tetragonal Co2Si2Y (I4/mmm); r2SCAN; electronic DOS in a window of about ±0.4 eV centered on the Fermi energy 0.520 states/eV per atom
monoclinic ordered Ta0.5Nb1.5TiPt (C2); vdW-DF-C09; electronic DOS in a window of about ±0.4 eV centered on the Fermi energy 0.794 states/eV per atom
Sc2ZrAl5 (I4/mmm), neutral Zr-on-Sc antisite, 32-atom cell; PBEsol (remark: doubtful: it relaxed to a cell whose proportions differ from the given one's by over 8%); electronic DOS in a window of about ±0.4 eV centered on the Fermi energy 0.498 states/eV per atom
trigonal In4Mg7Sn (P-3m1), neutral Mg vacancy (site 4 of 4), simulation box of 48 atoms; LDA; electronic DOS in a window of about ±0.4 eV centered on the Fermi energy 0.378 states/eV per atom
rhombohedral Cu2GaPtSc4 (R-3m); MS-B86bl; electronic DOS in a window of about ±0.4 eV centered on the Fermi energy 0.622 states/eV per atom
trigonal Mo3Se2Te6Ti (P3m1), neutral Te vacancy (site 3 of 6), simulation box of 36 atoms; r2SCAN+SOC; electronic DOS in a window of about ±0.4 eV centered on the Fermi energy 0.326 states/eV per atom
tetragonal Ca2InPd (P4/mmm), In-site Hg, 1/8 substitution; HSEsol; electronic DOS in a window of about ±0.4 eV centered on the Fermi energy 0.406 states/eV per atom
trigonal C6HfNb3Ta2 (P3m1), C-site N (site 5 of 6), 1/24 substitution; PBEsol; electronic DOS in a window of about ±0.4 eV centered on the Fermi energy 0.308 states/eV per atom
orthorhombic NbNiV (Amm2); PBEsol; electronic DOS in a window of about ±0.4 eV centered on the Fermi energy 1.129 states/eV per atom
orthorhombic ordered Sn0.2Ge0.8 (Imma), Sn-site Sb, 1/6 substitution; v2-sregTM; electronic DOS in a window of about ±0.4 eV centered on the Fermi energy 0.215 states/eV per atom
tetragonal As2ScY2 (P4/mbm), As-site Sb, 1/12 substitution; HSEsol; electronic DOS in a window of about ±0.4 eV centered on the Fermi energy 0.573 states/eV per atom
HfZrTaS6 (P3m1), Bi substituting for Ta, 1 in 4; r2SCAN; electronic DOS in a window of about ±0.4 eV centered on the Fermi energy 0.194 states/eV per atom
monoclinic BCaPt3 (Pm), neutral interstitial B, simulation box of 30 atoms; PBEsol; electronic DOS in a window of about ±0.4 eV centered on the Fermi energy 0.267 states/eV per atom
monoclinic NiPdSn (P21/m); BEEF-vdW; electronic DOS in a window of about ±0.4 eV centered on the Fermi energy 0.404 states/eV per atom
monoclinic AlAsGa2N2 (Pm), neutral N vacancy (site 2 of 4), simulation box of 24 atoms; r2SCAN; electronic DOS in a window of about ±0.4 eV centered on the Fermi energy 0.107 states/eV per atom
monoclinic Ag3Cu3Ru2 (C2/m); HSE12; electronic DOS in a window of about ±0.4 eV centered on the Fermi energy 0.474 states/eV per atom
tetragonal IrNb (P4/mmm), Nb-site Ni, 1/16 substitution; HSE06; electronic DOS in a window of about ±0.4 eV centered on the Fermi energy 0.525 states/eV per atom
Y2IrRh3Ge4 (C222); PBEsol; electronic DOS in a window of about ±0.4 eV centered on the Fermi energy 0.455 states/eV per atom
orthorhombic Cr2MnO8Te (Cmmm), neutral Mn-on-Cr antisite, simulation box of 24 atoms; BLYP (remark: not the ground state); electronic DOS in a window of about ±0.4 eV centered on the Fermi energy 0.381 states/eV per atom; spin polarisation of the electronic states near the Fermi level 23.95 %; total spin moment m_s of the cell 16.34 μB; largest local spin magnetic moment μ_spin 2.907 μB
rock-salt zirconium nitride, Zr-site Re, 1/16 substitution; LDA; electronic DOS in a window of about ±0.4 eV centered on the Fermi energy 0.352 states/eV per atom
orthorhombic ordered MgZn1.5Cd0.5Hf (Fmmm); HSE06; electronic DOS in a window of about ±0.4 eV centered on the Fermi energy 0.293 states/eV per atom
tetragonal AgAl4Ca2Ga3 (P-4m2), neutral interstitial Ca, simulation box of 30 atoms; r2SCAN+SOC; electronic DOS in a window of about ±0.4 eV centered on the Fermi energy 0.265 states/eV per atom
tetragonal Ca2GaPt7Si3 (I-4m2), neutral Si vacancy (5-fold site), simulation box of 26 atoms; PBEsol; electronic DOS in a window of about ±0.4 eV centered on the Fermi energy 0.394 states/eV per atom
cubic O12SrW4 (Im-3m), neutral C at an interstitial site, simulation box of 34 atoms; vdW-DF2 (remark: doubtful: the cell's symmetry or starting geometry may have kept it from a lower structure); electronic DOS in a window of about ±0.4 eV centered on the Fermi energy 0.357 states/eV per atom
V4C3Si (P63/mmc), Ta substituting for V (6-fold site), 12.5% Ta; mBEEF; electronic DOS in a window of about ±0.4 eV centered on the Fermi energy 0.597 states/eV per atom
orthorhombic Al6Co2Ni3Rh (Amm2); HSE06; electronic DOS in a window of about ±0.4 eV centered on the Fermi energy 0.301 states/eV per atom
tetragonal Al6CuTa (P4/mmm), Cu-site Mn, 1/4 substitution; HSE06; electronic DOS in a window of about ±0.4 eV centered on the Fermi energy 0.363 states/eV per atom
LiFe2P2 (Fmmm); PBEsol; electronic DOS in a window of about ±0.4 eV centered on the Fermi energy 0.633 states/eV per atom
LaPtPdIn (R3m), Cd substituting for In, 1 in 8; r2SCAN; electronic DOS in a window of about ±0.4 eV centered on the Fermi energy 0.466 states/eV per atom
rhombohedral C5Nb2Ti3 (R-3m), neutral C vacancy (site 1 of 3), simulation box of 40 atoms; r2SCAN; electronic DOS in a window of about ±0.4 eV centered on the Fermi energy 0.287 states/eV per atom
monoclinic Ge5Sn2 (Cm), Ge-site As (site 3 of 10), 1/30 substitution; OFR2; electronic DOS in a window of about ±0.4 eV centered on the Fermi energy 0.125 states/eV per atom
orthorhombic GeSnTe3 (Ima2), Sn-site In, 1/6 substitution; r2SCAN; electronic DOS in a window of about ±0.4 eV centered on the Fermi energy 0.267 states/eV per atom